{"formula": "non-crystalline InGaZnO₄ formed by cooling at 270 kelvin per picosecond", "case": "O atom (bonded to 2 In and 2 Zn at 1.99 to 2.12 Å), pristine structure from quench run 6", "xc": "DFT-r2SCAN", "remark": "such values missed their lab check; a learned potential made the glass; the sign means little, as η is near 1", "nuclear quadrupole coupling constant C_Q of ¹⁷O [MHz]": -2.62, "quadrupolar asymmetry": 0.96}